{"compound": "CuAu-type LiBi (110) surface", "system": "21.3 Å thick film", "method": "PBEsol", "E_vac − E_F [eV]": 3.81}
{"compound": "Pt2Au19Cu14", "space_group": "P-1", "system": "middle pair", "method": "PET-OMat-S (machine-learned potential)", "energy of the pair relative to the two isolated defects [eV]": -0.012}
{"compound": "Zr2Ag2In3Sn", "space_group": "Fmmm", "method": "LDA", "remark": "doubtful: it includes the strain energy of another functional's geometry", "formation energy per atom [eV per atom]": -0.33}
{"compound": "tetragonal Rb2OsO4", "space_group": "I-42m, #121", "method": "r2SCAN", "elastic tensor component C44 [GPa]": 1.86, "ν (Hill average)": 0.408, "longitudinal sound velocity v_l (polycrystalline) [km s⁻¹]": 2.248, "isotropic aggregate V_S [km s⁻¹]": 0.887, "Debye temperature from elastic wave velocities [K]": 102.6}
{"compound": "orthorhombic PtHg4Cu3", "space_group": "Pmmm, #47", "method": "PBEsol", "DOS within ~0.4 eV of E_F [states/eV per atom]": 0.294}
{"compound": "orthorhombic Ca2LaIr (010) surface", "space_group": "Pnma, #62", "system": "9.6 Å thick film", "method": "HSE06", "DOS within ~0.2 eV of E_F [states/eV per atom]": 0.678}
{"compound": "monoclinic Fe2Co2Ni5Au3", "space_group": "Cm, #8", "method": "r2SCAN", "DOS within ~0.4 eV of E_F [states/eV per atom]": 0.725, "spin polarization near the Fermi level [%]": -61.42, "largest atomic spin magnetic moment [Bohr magnetons]": 3.224, "mixing energy relative to FeCoNi4 and FeCoAu4 in the Amm2 structure [meV/atom]": 53.00}
{"compound": "monoclinic ordered Ga0.625Al0.375N", "space_group": "Pm, #6", "system": "substitutional indium on the gallium site (InGa) (site 2 of 5), x_In = 10%", "method": "PBEsol", "calculated widest gap in the density of states around E_F [eV]": 2.185, "calculated energy separation between the highest filled and lowest empty states [eV]": 2.185}
{"compound": "trigonal HfTiN (11-20) surface", "space_group": "P3m1, #156", "system": "15.5 Å thick film", "method": "r2SCAN+SOC", "DOS within ~0.2 eV of E_F [states/eV per atom]": 0.717}
{"compound": "rhombohedral Cd3Hg2STe4 (11-20) surface", "space_group": "R3m, #160", "system": "9.0 Å thick film", "method": "EV93", "ionization potential (IP) [eV]": 4.95}
{"compound": "Ba7Al13", "space_group": "P-3m1", "method": "r2SCAN", "lattice constant a [angstrom]": 6.042, "unit-cell edge length c [angstrom]": 17.25, "measured": "a = 6.1 Å (trigonal, listed as BaAl2, stoichiometry later revised to Ba7Al13)"}
{"compound": "monoclinic In2Ga2S5Se (100) surface", "space_group": "C2, #5", "system": "13.9 Å thick film", "method": "PET-OMat-S (machine-learned potential)", "remark": "doubtful: the cells may differ in a second way, such as a distortion that only some of them made, so their differences needn't come from the stated change", "surface energy γ [J m-2]": -0.05}